Calculated properties

## adsorbate-free Ru(0001), surface Ru atom (bonded to 9 Ru, and to N of the adsorbate; 0.1 Å above the adsorbate-free surface's top heavy atom) beside intact adsorbed tBuNH2, θ = 0.99 nm⁻²
r2SCAN+rVV10 results
smallest bonded Ru–Ru distance: 2.62 Å
upper end of the Ru–Ru bond-length range: 2.74 Å
distance from surface Ru to the bonded N atom of the adsorbate: 2.22 Å